Simulation summary

DFT (r2SCAN) run on W2KrTe4 (P-3m1) finished: volume per atom = 29.7 Å^3/atom
DFT (PBE) run on Ti3TaC4 (I4/mmm) finished: calculated band gap Eg = 0.00 eV